{"compound": "Na2Si(O2)3", "space_group": "P321", "method": "HSE06", "computed minimum direct energy gap [eV]": 4.69, "theoretical density [g cm⁻³]": 2.57}
{"compound": "alpha-LiAlO2", "space_group": "R-3m", "method": "HSE06", "computed minimum direct energy gap [eV]": 8.57, "theoretical density [g cm⁻³]": 3.43, "ΔE vs. competing phases [meV per atom]": -82, "measured": "density = 3.401 g/cm³ (α)"}
{"compound": "BaHSeI", "space_group": "P63mc", "method": "HSE06", "computed minimum direct energy gap [eV]": 4.34}
{"compound": "Ba7B16O31", "space_group": "C2", "method": "r2SCAN", "computed minimum direct energy gap [eV]": 5.38}